DFT results

[r²SCAN] TiRu3B2 (Amm2): formation energy from the elements = -0.50 eV per atom
[r²SCAN+U+rVV10] TiSbO2 (Cmc21): volume per atom = 15.1 Å³ per atom